Compound; Symmetry; Case; Method; Remark; Result
CsHSe; -; (100) film, about 10 Å thick (on the ordered crystal's own axes); PBEsol; -; ionization energy 4.12 eV
ScAuAg(1 1 0) surface; I4mm; 12.4 Å thin film; HSE06; doubtful: it includes the strain energy of another functional's geometry; surface energy 1.22 J/m²